Computed values

We ran r2SCAN+U on Ag1 Cl6 Pb1 Pu1 (P4_2nm) and found that its calculated Eg^dir is 2.04 eV and its calculated energy gap including spin-orbit interaction is 1.78 eV. We ran hybrid DFT (HSE06) on C30H24N4O2 (P1) and found that its calculated Eg^dir is 3.16 eV and its calculated energy gap including spin-orbit interaction is 3.15 eV. When C12H8Br2N2O2 (P2_1/c) is calculated with hybrid DFT (HSE06), the calculated Eg^dir is 3.01 eV and the calculated energy gap including spin-orbit interaction is 3.00 eV. When Ce1 Na1 Po2 (R-3m) is calculated with r2SCAN+rVV10, the calculated Eg^dir is 1.01 eV and the calculated energy gap including spin-orbit interaction is 0.92 eV. Measurements on La3TaO7 (orthorhombic weberite, Cmcm) find a band gap of 4.6 eV. When La3TaO7 (Cmmm) is calculated with hybrid DFT (HSE06), the calculated Eg^dir is 5.30 eV, the calculated energy gap including spin-orbit interaction is 5.01 eV and the calculated Eg^dir (with SOC) is 5.23 eV. We ran DFT (r2SCAN) on Dy3CuSnSe7 (P63) (remark: 4f levels left out) and found that its calculated Eg^dir is 1.35 eV, its calculated energy gap including spin-orbit interaction is 1.29 eV and its calculated Eg^dir (with SOC) is 1.29 eV. We ran hybrid DFT (HSE06) on Rb3BiNp2O9 (P-3m1) and found that its calculated Eg^dir is 2.78 eV. We ran hybrid DFT (HSE06) on ordered TlI0.5Br1.5 (Ibam) and found that its calculated Eg^dir is 2.51 eV, its calculated energy gap including spin-orbit interaction is 2.38 eV and its calculated Eg^dir (with SOC) is 2.47 eV. We ran r2SCAN+rVV10 on Rb2GeSb2 (Ibam) and found that its calculated Eg^dir is 0.67 eV and its calculated energy gap including spin-orbit interaction is 0.65 eV. When Cl6 Mn1 Pb1 Rb2 (Fm-3m) is calculated with hybrid DFT (HSE06), the calculated Eg^dir is 4.08 eV and the calculated energy gap including spin-orbit interaction is 3.54 eV. When Cs4 K1 Na1 Sb2 (P-6m2) is calculated with hybrid DFT (HSE06), the calculated Eg^dir is 0.96 eV, the calculated energy gap including spin-orbit interaction is 0.75 eV and the calculated Eg^dir (with SOC) is 0.79 eV. We ran hybrid DFT (HSE06) on CaErInCl6 (P-31c) (remark: 4f levels left out) and found that its calculated Eg^dir is 4.69 eV.